- F diffusion along the (11-22)[1-100] symmetric tilt grain boundary in hcp Ru: DFT-r2SCAN (remark: this method missed its lab check) E_seg relative to the most stable bulk Ru site (negative = bound) -0.98 eV